{"formula": "a-InGaZnO (In:Ga:Zn = 3:2:1)", "case": "In atom (bonded to 5 O at 2.06 to 2.21 Å), defect-free, quenched sample 6", "xc": "HSE06 on r2SCAN geometries", "remark": "such values missed their lab check, which had only other elements; a learned potential made the glass", "¹¹⁵In quadrupolar coupling constant C_Q [MHz]": -238}
{"formula": "titanium disilicide", "sg": "Cmcm", "case": "point defect Re_Si, the lowest of the inequivalent sites, rich limits set by the pure elements or spontaneous vacancies, ignoring other compounds", "xc": "optB86b-vdW on r2SCAN geometries", "remark": "not checked against measurements", "heat of solution of bulk rhenium at the Ti-rich limit [eV]": 0.49, "heat of solution of bulk rhenium at the Si-rich limit [eV]": 1.34}
{"formula": "amorphous GaZnO_x (Ga/Zn = 1/2)", "case": "Zn atom (bonded to 4 O; to 5 O without the defect; 2.42 Å from the defect) at an O vacancy holding two H (charge 0; as two H on metals; the missing O was bonded to 1 Ga and 3 Zn; nearest metals Ga at 1.7 Å, Zn at 2.2 Å, Zn at 2.4 Å, Zn at 2.5 Å and Zn at 3.3 Å)", "xc": "LAK on r2SCAN geometries", "remark": "such values missed their lab check; a learned potential made the glass; includes a lasting rearrangement of the glass", "nuclear quadrupole coupling constant C_Q of ⁶⁷Zn [MHz]": 23.5}
{"formula": "monoclinic hafnium(IV) oxide", "sg": "P21/c", "case": "nearest-neighbor S_O–Y_Hf pair, charge 0, spin 1/2, on the O site with 3 Hf at a mean 2.08 Å, about C1 symmetry, nucleus: S with 2 O at 2.35 to 2.56 Å, 3 Hf at 2.44 to 2.76 Å and 1 Y at 2.90 Å, part of the defect and with the most spin", "xc": "DD-PBE0 on HSE06 geometries", "remark": "this charge is never the stable one; the isotropic part lacks core polarization", "³³S Fermi contact hyperfine coupling [MHz]": 27.2, "³³S axial hyperfine coupling constant b (where A∥ = a + 2b) [MHz]": 59.5}
{"formula": "2H-molybdenum(IV) selenide", "case": "point defect Sr_Mo", "xc": "DFT-HSE06", "remark": "a further charge may be stable; a charge may not be stable", "lowest stable defect charge state [e]": -2}
{"formula": "gaseous Ga(OH)(Me-amd)", "case": "name: (N,N'-dimethylacetamidinato)(hydroxo)gallium", "xc": "ωB97M-V//ωB97X-D3(BJ)", "remark": "not checked against measurements", "adiabatic IP [eV]": 5.72}
{"formula": "Mg on Ga's site with added H near the interface of pseudomorphic Al0.25Ga0.75N on GaN(0001)", "case": "4.0 Å into the Al0.25Ga0.75N from interface 1, the Ga face, (0001), of GaN against Al0.25Ga0.75N", "xc": "DFT-r2SCAN", "remark": "one site in one model; this method missed its lab check", "nitrogen-hydrogen bond length, charge state 0 [Å]": 1.026, "N-H stretch harmonic vibrational frequency in the 0 charge state [cm^-1]": 3310, "anharmonically corrected N-H stretching frequency, q = 0 [cm^-1]": 3139, "N-D stretch frequency in the harmonic approximation, charge state 0 [cm^-1]": 2419, "anharmonic N-deuterium stretching vibrational frequency in the 0 charge state [cm^-1]": 2327}
{"formula": "elementary step NH3* + * → NH2* + H* on Rh(100)", "xc": "rev-vdW-DF2", "remark": "not checked against measurements", "reaction energy with each species adsorbed separately [eV]": -0.17}
{"formula": "otherwise clean GaP(001) 2×4 surface with mixed dimers", "case": "reaction AsH2C(CH3)3(g) + Cl* → AsHC(CH3)3* + HCl(g) (exchange with a surface group; the molecule's H atom bonds to the surface group's Cl atom, and the rest of the molecule stays on the surface) at a surface Ga atom, a neighbouring P bears H, 2.36 nm² cell", "xc": "transition-state theory on r2SCAN+rVV10", "remark": "not checked against measurements; the barrier may be largely the molecule's release from another site; the products lie above the transition state", "lg(k/s⁻¹) for passage over the barrier from the adsorbed state at 400 °C": 4.7, "lg(k/s⁻¹) for passage over the barrier from the adsorbed state at 550 °C": 6.1, "lg(k/s⁻¹) for passage over the barrier from the adsorbed state at 700 °C": 7.1}
{"formula": "wurtzite zinc monoxide", "sg": "P63mc", "case": "point defect Ir_Zn, charge +1, spin 1, about Cs symmetry, nucleus: O with 4 Zn at 1.96 to 1.97 Å, 5.11 Å from the atom with the most spin, mean of 2 alike", "xc": "DFT-HSE06", "a_iso(¹⁷O) [MHz]": -2.60, "A_dip(¹⁷O) (A∥ = A_iso + 2A_dip) [MHz]": -0.45, "oxygen-17 quadrupole coupling constant (QCC) [MHz]": -0.17, "nuclear quadrupole coupling asymmetry η": 0.88, "spin density integrated over the atom's Voronoi cell [electrons]": 0.005, "Ns↑ − Ns↓ in the atom's PAW sphere [electrons]": 0.001}
{"formula": "Ruddlesden-Popper Sr4Hf3O10", "case": "(001) film at +2% biaxial strain, space group P21/c", "xc": "DFT-PBEsol", "remark": "not checked against measurements; the Ruddlesden-Popper cell can't hold tilts that may lower it", "lowest optical phonon frequency at q = 0 (34-atom cell, no non-analytic correction) [cm^-1]": 52, "highest optic-mode wavenumber at the Brillouin-zone centre (cell of 34 atoms, LO–TO splitting omitted) [cm^-1]": 776}
{"formula": "Ge DB backed by three Ge atoms near the Ge(111)/GeO2 interface", "case": "1.0 Å into the Ge from interface 1, total charge 0, reaction: Ge• + H2 → Ge-H + H", "xc": "LC-ωPBE + transition-state theory with a kT/h prefactor", "remark": "one path at one site in one model; the released atom ends up bonded, not free; may include a change elsewhere in the stack; the reactants have a lower arrangement; not checked against measurements", "log10 of the forward rate constant (s⁻¹) from the ZPE-corrected barrier at 125 °C": -3.1, "log10 of the forward rate constant (s⁻¹) from the ZPE-corrected barrier at 400 °C": 3.7}
{"formula": "monoclinic zirconium(IV) oxide", "sg": "P21/c", "case": "point defect Ir_Zr, charge 0, spin 1/2, about C1 symmetry, nucleus: O with 1 Ir at 1.98 Å and 2 Zr at 2.08 to 2.11 Å, 1.98 Å from the atom with the most spin", "xc": "PBEsol on HSE06 geometries", "a_iso(¹⁷O) [MHz]": -2.18, "A_dip(¹⁷O) (A∥ = A_iso + 2A_dip) [MHz]": -4.76, "oxygen-17 quadrupole coupling constant (QCC) [MHz]": -5.14, "spin density integrated over the atom's Voronoi cell [electrons]": 0.026}
{"formula": "titanium(IV) carbide", "sg": "Fm-3m", "case": "point defect Be_i", "xc": "DFT-r2SCAN", "net Bader charge of beryllium [e]": 1.57, "local magnetic moment on Be [Bohr magnetons]": 0, "V_rel [Å³]": 8.1, "shortest Be-C interatomic distance [Å]": 1.81, "shortest Be-Ti interatomic distance [Å]": 2.09}
{"formula": "H-covered Ag(111) at a coverage of 13.9 H atoms/nm², starting from the clean surface", "case": "removal of one surface atom as Ag(g), 0.86 nm² cell", "xc": "rev-vdW-DF2//r2SCAN+rVV10", "remark": "not checked against measurements; an upper bound", "lowest removal energy found among the sites, with any ligands supplied by the surface [eV]": 3.19}
{"formula": "beta-Ga2O3", "sg": "C2/m", "case": "Ti on Ga's site next to interstitial O, charge 0, spin 1/2, on the Ga site with 6 O at a mean 2.00 Å, about C1 symmetry", "xc": "DD-PBE0 on HSE06 geometries", "remark": "this charge is never the stable one", "total gallium spin population [electrons]": -0.02, "total oxygen spin population [electrons]": 1.05, "total titanium spin population [electrons]": -0.03}
{"formula": "near-interface Si dangling bond backed by three O, SiO2 on Si(001)", "case": "3.1 Å into the amorphous SiO2 from interface 1, total charge 0, reaction: Si-Cl + H2O → Si-OH + HCl", "xc": "r2SCAN+rVV10", "remark": "one path at one site in one model; the top is that of the reactants' approach, before the bond breaks; not checked against measurements", "energy of the activated complex (ref. charge-neutral passivated site alone and free H2O) [eV]": 0.34}
{"formula": "substitutional zinc (Zn_Al) near the interface in an amorphous Al2O3-on-InGa3Zn2O8 stack, both layers amorphous", "case": "2.0 Å into the amorphous Al2O3 from interface 2, at a site bonded to 4 O", "xc": "DFT-r2SCAN", "remark": "one site in one model; a metastable level in HSE06; the same calculation in HSE06 missed its lab check", "thermodynamic charge-state transition energy (0/-1) measured from the valence band top of amorphous InGa3Zn2O8 [eV]": 0.72}
{"formula": "beta-trisilicon tetranitride", "case": "nearest-neighbor B_Si–V_N pair, on the N site with 3 Si neighbours at a mean 1.73 Å, net spin 1 μB at charge -1 and 0 μB at charge -2", "xc": "HISS", "remark": "one charge is never the lowest (negative U); the pair isn't bound at some charges; this method missed its lab check", "E(-1/-2) - E_VBM [eV]": 5.18, "E_CBM - E(-1/-2) [eV]": 1.45}
{"formula": "a single Ir adatom on Al(111) under 3% of biaxial compression", "xc": "RPBE", "remark": "not checked against measurements", "lowest-barrier direction's hop activation energy [eV]": 0.233, "energy barrier for the exchange mechanism with a surface atom [eV]": 0.505}
{"formula": "gaseous Mn(EtCp)(OH)", "case": "name: (ethylcyclopentadienyl)(hydroxo)manganese", "xc": "ωB97X-D3(BJ)", "shortest center-to-ligand Mn-C distance [Å]": 2.344, "longest Mn–C distance from the central atom to a ligand [Å]": 2.371, "internuclear separation R(Mn–O) [Å]": 1.849, "EtCp-Mn-O angle [degrees]": 170}
{"formula": "fourth transition state in the aqueous cleavage of the Si-N bond of Si(OH)3-NH2 (a cluster model of silicon nitride) by OH⁻", "case": "2 further explicit waters, etchant at 1 mol/L, associative path; at this point: Si-N breaks", "xc": "ωB97M-V/SMD//B3LYP-D4", "Si-N Wiberg bond order (bond to the leaving group)": 0.18, "net atomic charge of the silicon centre from intrinsic atomic orbitals [e]": 1.84, "intrinsic atomic orbital (IAO) charge of the departing nitrogen [e]": -0.80}
{"formula": "Si(001)-2×1 surface without adsorbates", "case": "band of the symmetric Si-Cl stretch of Cl bonded to Si (mixed with the motion of the slab's own bonds; Si-Si stretch of Si bonded to three Cl and Si; the lower in wavenumber of 2 such; one mode per cell) at the reacting site after the step SiHCl3(g) → SiCl3* + H* (at the two atoms of one dimer (bare Si and bare Si)), 2.4 nm² cell", "xc": "r2SCAN+rVV10", "remark": "the product may have lower forms", "bond length averaged over the stretching bonds [Å]": 2.049, "interatomic force constant along the bond axis, from the Cartesian Hessian [eV/Å²]": 14.4}
{"formula": "amorphous GaZnO_x (Ga/Zn = 1/5)", "case": "Zn atom (bonded to 4 O; 3.90 Å from the defect) at an O vacancy (charge +2; the missing O was bonded to 4 Zn; nearest metals Zn at 2.1 Å, Zn at 2.6 Å, Zn at 2.7 Å, Zn at 2.8 Å and Zn at 3.4 Å)", "xc": "DFT-r2SCAN", "remark": "not checked against measurements; a learned potential made the glass; without the cell's charged background, about 0.2 eV higher per unit of positive charge; with the core hole its sign may differ", "Zn 1s XPS binding energy shift (initial-state approximation) referenced to the mean of all Zn sites in the defect-free film [eV]": -0.25, "initial-state Zn 1s core-level shift (CLS) from the same atom's binding energy in the pristine structure [eV]": -0.23}
{"formula": "RuCl3 + CH3Cl abstraction channel of the gas-phase RuCl4 + CH3 reaction", "xc": "CCSD(T)//ωB97X-D3(BJ)", "remark": "the same calculation in ωB97M-V missed its lab check on activation energies; a ground state's spin is unsure; its basis overbinds saddles with such heavy atoms, so the barrier is probably too low", "doublet TS enthalpy relative to isolated reactants (T = 298 K) [kJ/mol]": -55.9}
{"formula": "substrate-free HfO2 film 6 cation layers thick, cut parallel to the (-111) plane of the monoclinic P21/c crystal", "case": "with 2 H2O taken up on each face, doped with 2 Y for Hf and 1 O vacancy per 44 Å² cell, dopants in the second cation layer", "xc": "r2SCAN+rVV10", "remark": "not checked against measurements", "average bond-vector change from doping in cation layer 1, counting from the doped side [Å]": 0.48, "average bond-vector change from doping in cation layer 2, counting from the doped side [Å]": 0.47, "average bond-vector change from doping in cation layer 3, counting from the doped side [Å]": 0.19, "average bond-vector change from doping in cation layer 4, counting from the doped side [Å]": 0.09, "average bond-vector change from doping in cation layer 5, counting from the doped side [Å]": 0.04, "average bond-vector change from doping in cation layer 6, counting from the doped side [Å]": 0.02}
{"formula": "interstitial H near the interface of SiO2 on the polar faces of Al0.25Ga0.75N", "case": "2.6 Å into the Al0.25Ga0.75N from interface 2, the N face, (000-1), of Al0.25Ga0.75N against SiO2, bonded to 1 N at charge +1, bonded to 3 Al at charge -1, Fermi level at the VBM of Al0.25Ga0.75N, against H2 molecules", "xc": "HISS", "remark": "one site in one model; not checked against measurements", "formation energy of the defect with charge q = +1 [eV]": -2.02}
{"formula": "Cu-substituted Si site at the tetragonal MoSi2(110)–β-Si3N4(0001) coincidence-lattice interface", "case": "one solute atom per 0.53 nm², matched at 3:1 surface cells, rotated by 29.9°, Si3N4 strained by 3.1% and 2.8%", "xc": "DFT-r2SCAN", "remark": "not checked against measurements; an idealized interface, with no sites tried inside the Si3N4; the fracture surfaces are metastable", "ΔEFS of a substitutional solute, bulk MoSi2 site to MoSi2 fracture surface (negative if bound) [eV]": -0.78}
{"formula": "(100) surface of molybdenum, initially bare, with 20.2 chlorine atoms added per square nanometer", "case": "recoil ejection of Cl from the surface, kick along the outward normal to the Cl atom, which has 1 Cl-Mo bond to the surface and lies 2.27 Å below the highest atom, 0.79 nm² cell at 0 K", "xc": "r2SCAN molecular dynamics", "remark": "not checked against measurements", "estimated outward kinetic energy Ek retained by the chlorine atom after ejection by a recoil of 5.484 eV [eV]": 0.43}
{"formula": "aluminum-doped 4H-SiC (P6_3mc) with [Al_C] = 3.8×10²⁰ cm⁻³ (0.781% of that sublattice)", "case": "periodic array of neutral dopants, site beside 4 Si (quasi-cubic), at the undoped r2SCAN lattice, site symmetry 3m, no spin-orbit coupling", "xc": "DFT-r2SCAN", "remark": "not checked against measurements; another form is close in energy, and other methods may prefer it", "calculated change in the gap between the host-like VBM and CBM on doping [eV]": 0.059}
{"formula": "w-aluminium nitride", "case": "nearest-neighbor Ca_Al–H_i pair, in its lowest form at each charge", "xc": "DD-r2SCAN", "remark": "the pair may not be bound; not checked against measurements", "E(0/-2) - E_VBM [eV]": 4.68, "∂(ε(0/-2) − E_VBM)/∂P [meV/GPa]": 9, "d(EC − ET)/dp, 0/-2 level [meV/GPa]": 35}
{"formula": "B in-diffusion saddle point for the mixed Ni–Si termination of NiSi(010)", "case": "axes b < a < c, 1.7 B atoms/nm², between its most stable site up to 2.15 Å deep and that 2.15 to 4.3 Å deep", "xc": "rev-vdW-DF2", "remark": "the saddle leads to a state with a displaced host atom", "largest shift in a host atom's position [Å]": 1.05, "host deformation energy [eV]": 1.63}